DFT results

[HSE06 with spin–orbit coupling] Mg0.0625Cd0.0625Zn0.875O/ZnO on ZnO(0001) (remark: this method failed a lab check: barrier for holes): valence band offset (first layer relative to the second layer) = -0.0206 eV
[r2SCAN+rVV10 with HSE06 band edges] vertical In2Se3-oct/antimonene heterostructure of monolayers (remark: unreliable, as it has next to no gap): conduction band offset (top layer relative to the bottom layer) = -1.39 eV
[r2SCAN+rVV10] Fm-3m Pt(111) on I41/amd In2S3(001), fit 2: shortest interatomic distance across the interface = 2.31 Å, interface dipole = 0.920 eV
[r2SCAN+rVV10 with HSE06 band edges] fcc cobalt(111) on top of cubic rubidium hexachlorostannate (111) (remark: this method failed a lab check: a barrier's change between two metals on one substrate): n-type Schottky barrier height = 0.318 eV, p-type Schottky barrier height = 3.46 eV
[r2SCAN+rVV10] Zr3Ti2CuBi3 (P63/mcm), (21-30) surface: specific surface energy = 1.36 J/m2
[DFT (r2SCAN)] perovskite Ti3AlC: crystal density = 4.19 g/cc, energy relative to competing phases = -10 meV atom⁻¹, cohesion energy = 5.72 eV per atom, density of states at the Fermi energy = 0.53 per eV per atom
[HSE06 with spin–orbit coupling] InxAl1−xN (x = 0.125)/In0.1875Al0.0625Ga0.75N heterojunction, (0001) orientation, at the in-plane lattice constant of Al0.0625Ga0.9375N: conduction band offset (second layer relative to the first layer) = -1.07 eV, calculated E_g(first layer) = 4.35 eV, calculated E_g(second layer) = 2.65 eV
[r2SCAN+rVV10 with HSE06 band edges] I-42m Ag2BaGeS4(001) on Fm-3m RbBr(100): valence band offset (film relative to the substrate) = 2.17 eV, conduction band offset (film relative to the substrate) = -1.56 eV
[r2SCAN+rVV10] Fd-3m Mg2GeO4(111) on P-3m1 Ba5Nb4O15(0001): work of separation W_sep = 2.40 J/m2, shortest interatomic distance across the interface = 1.92 Å, interface dipole = 0.154 eV
[r2SCAN+rVV10 with HSE06 band edges] tetragonal Ca4Sb2O(001) on a cubic lead selenide (100) substrate: valence band offset (film relative to the substrate) = 0.0987 eV, conduction band offset (film relative to the substrate) = 1.15 eV
[r2SCAN+rVV10 with HSE06 band edges] Pm-3m CoAl(111) on I-42m Ag2BaGeS4(100) (remark: this method failed a lab check: a barrier's change between two metals on one substrate): n-type Schottky barrier height = 1.25 eV, p-type Schottky barrier height = 0.373 eV
[r2SCAN+rVV10 with HSE06 band edges] orthorhombic iron carbide (110) on top of trigonal CaMg2As2(10-11) (remark: this method failed a lab check: a barrier's change between two metals on one substrate): n-type Schottky barrier height = 0.794 eV, p-type Schottky barrier height = 1.05 eV